Computed values

| formula | case | method | remark | Fermi energy relative to the Ge VBM at which charge states +1 and 0 are equally stable [eV] | Fermi energy relative to the Ge VBM at which charge states 0 and -1 are equally stable [eV] |
|---|---|---|---|---|---|
| H interstitial close to the Ge(110)/GeO2 interface | 5.6 Å from interface 2 in a-GeO2, bonded to 1 O for q = +1 and to 1 O for q = -1 | TASK | one site in one model; a metastable level in HSE06; its rebonding leaves an atom further out short of a bond; the H stays a proton, with its electrons on the stack's own atoms; the same calculation in HSE06 missed its lab check | 0.65 | 0.35 |